Simulation summary

Crystal  Symmetry  System  Theory  Result
rhombohedral barium bismuth oxide  R-3  under uniaxial strain of +1.6% in the [0001] direction, other dimensions fixed  PBEsol  total energy per atom referenced to zero strain 2.130 meV atom⁻¹; tension-positive uniaxial stress 2.551 GPa
delafossite YCuO2  R-3m  +2% uniaxial strain along [11-20]  optB88-vdW  total energy per atom referenced to zero strain 2.573 meV atom⁻¹; tension-positive uniaxial stress 2.823 GPa
ordered Ge0.25Si0.75  P-4m2  +4.5% [100]/[001] shear strain  OFR2  total energy per atom referenced to zero strain 9.790 meV atom⁻¹; shear stress σ_s 3.415 GPa
GaPSSe3  P1  +1.5% biaxial strain in the (001) plane  r²SCAN  total energy per atom referenced to zero strain 0.716 meV atom⁻¹; half-trace of the in-plane stress tensor (compression negative) 0.294 GPa
hafnium(IV) oxide (HfO2)  Pca2_1  under uniaxial strain of -4.5% in the [001] direction, other dimensions fixed  r²SCAN  total energy per atom referenced to zero strain 29.41 meV atom⁻¹; tension-positive uniaxial stress -18.04 GPa
Al2GaN3  Immm  under biaxial strain of +0.75% in the (010) plane  MACE-MPA-0 (machine-learned potential)  total energy per atom referenced to zero strain 0.993 meV atom⁻¹; half-trace of the in-plane stress tensor (compression negative) 2.354 GPa
BiMoN3  Cmcm  under biaxial strain of -1% in the (001) plane  r²SCAN  total energy per atom referenced to zero strain 2.032 meV atom⁻¹; half-trace of the in-plane stress tensor (compression negative) -2.305 GPa
KAuSe2  P4/mbm  -3% biaxial strain in the (100) plane  r²SCAN  total energy per atom referenced to zero strain 10.94 meV atom⁻¹; half-trace of the in-plane stress tensor (compression negative) -2.147 GPa